Within r²SCAN, a Sn_Al center in Al3 Ni2 (P-3m1) (the lowest of the inequivalent sites) is found to have a Bader charge on Sn of -0.11 e, an atomic magnetic moment of tin of 0 μB, a relaxation volume ΔV_rel of 6.5 Å^3, a minimum Sn-Ni distance of 2.47 Å and a minimum Sn-Al distance of 2.79 Å.

(111) cleavage with Sn replacing Cu atoms at the fracture plane in Cu (Fm-3m) (2.01 Sn per nm² or 1 per 9 primitive cells of the plane, neutral cell, cut between atomic planes 2.06 Å apart, with Sn on the relaxed surface after cleaving) was studied in r²SCAN, where its Bader charge on Sn equals 0.24 e, its minimum Sn-Cu distance equals 2.633 Å and its vertical position of Sn with respect to the outermost host atom (positive outward) equals 0.62 Å.